Calculated properties

Crystal	System	Functional	Remark	e²qQ/h (⁹¹Zr) [MHz]
monoclinic zirconia	Fe substituting for Zr, charge 0, spin 2, about C1 symmetry, nucleus: Zr with 7 O at 2.04 to 2.27 Å, 3.15 Å from the atom with the most spin	DD-PBE0 on HSE06 geometries	not checked against measurements; the ground state is unsure	-21.8